Calculated properties

* TiSi$_{2}$ (titanium disilicide) (Fddd, no. 70), interstitial He atom (He$_\text{i}$), another low site, He next to 2 Ti and 1 Si, 1.34 Å from the nearest ideal Si site: DFT-r2SCAN shortest helium-titanium distance 1.75 Å, shortest helium-silicon distance 2.02 Å